Calculated properties

When the reaction O-SiH(NMe2)2* + OH → O-SiH(NMe2)(OH)* + NMe2 (ligand's substitution by a radical; following O-H* + SiH(NMe2)3 → O-SiH(NMe2)2* + HNMe2; the grafted Si is bonded to one O of the surface) on α-cristobalite SiO2(101) with 4.9 single silanols per nm² (1.63 nm² cell) is calculated with HSE06-D3(BJ)//r2SCAN+rVV10 (remark: not checked against measurements; an electron probably moves, or a bond changes, on adsorption; the surface has already gained unpaired spins), the adsorption energy prior to reaction (negative values indicate binding) is -1.87 eV.

When the reaction N-Zr(NH2)2(NMe2)* + NH3 → N-Zr(NH2)3* + HNMe2 (co-reactant's ligand exchange; following N-H* + Zr(NMe2)4 → N-Zr(NMe2)3* + HNMe2 and then N-Zr(NMe2)3* + NH3 → N-Zr(NH2)(NMe2)2* + HNMe2 and then N-Zr(NH2)(NMe2)2* + NH3 → N-Zr(NH2)2(NMe2)* + HNMe2; the grafted Zr is bonded to one N, one NH and one NH2 of the surface) on β-Si3N4(0001) functionalized with 6.0 NH2 and 6.0 NH per square nanometer (calculated in a cell of 1.50 square nanometers) is calculated with HSE06-D3(BJ)//r2SCAN+rVV10 (remark: not checked against measurements; includes a rearrangement of the surface), the adsorption energy prior to reaction (negative values indicate binding) is -0.74 eV.